Calculated properties

Crystal  Symmetry  Method  Remark  top zone-centre optical mode [cm-1]
CdHg4STe4  Imm2  PET-OMat-S (machine-learned potential)  without LO-TO splitting  208